Simulation summary

GGA-PBEsol predicts that LaCu2P2 in I4/mmm has a volume of 16.3 Å³/atom.
HSE gives Mg6BiSbN in F-43m a volume of 19.9 Å³/atom.
LDA gives NaSi6 in Cmcm a volume of 18.5 Å³/atom.
GGA-PBEsol predicts that Cu2SnSeTe2 in Cmc21 has a volume of 26.3 Å³/atom.
r²SCAN gives Na2SrCoO4 in I-4 a volume of 13.2 Å³/atom.
GFN1-xTB (tight binding) predicts that Ga3AlAs4 in Fmm2 has a volume of 23.4 Å³/atom.
r²SCAN predicts that Mn4FePtNi4 in P4mm has a volume of 12.7 Å³/atom.
r²SCAN predicts that CoPd4Ni4 in I4/mmm has a volume of 12.8 Å³/atom.
r²SCAN gives Sc3GeTe2 in Fddd a volume of 24.1 Å³/atom.
EAM (force field) predicts that Fe2CoNi3 in P-3m1 has a volume of 11.2 Å³/atom.
GFN1-xTB (tight binding) gives Ga4Al4As6BiSb in Pm a volume of 25.0 Å³/atom.
r²SCAN gives Fr2Sb2As in Fmmm a volume of 49.2 Å³/atom.
GGA-PBEsol predicts that Fe4CoNi2 in Fmm2 has a volume of 10.9 Å³/atom.
GGA-PBEsol gives Ca2ZrSnPN3 in Pm a volume of 15.6 Å³/atom.
r2SCAN+D3(BJ) predicts that Lu2SnCl2 in P-3m1 has a volume of 26.7 Å³/atom.
r²SCAN gives Ti2Ta2C3 in C2/m a volume of 12.0 Å³/atom.
r²SCAN predicts that Au4In4TeSe7 in Pm has a volume of 29.7 Å³/atom.
r²SCAN gives La4AuBr5 in C2/m a volume of 35.0 Å³/atom.
GGA-PBEsol predicts that PdPt2Sb2 in R-3m has a volume of 19.5 Å³/atom.
GGA-PBEsol predicts that Co2PtNi9 in P-3m1 has a volume of 10.9 Å³/atom.
r²SCAN predicts that MnAg4Au4Cu2 in Cm has a volume of 16.2 Å³/atom.
r2SCAN+rVV10 predicts that Cd5S4Se in I-4 has a volume of 25.7 Å³/atom.
PET-MAD-S 1.6 (machine-learned potential) predicts that Hf4NbMoN6 in Amm2 has a volume of 11.0 Å³/atom.
HSE gives Li3AgCd2Ge2Se6Te2 in P1 a volume of 26.6 Å³/atom.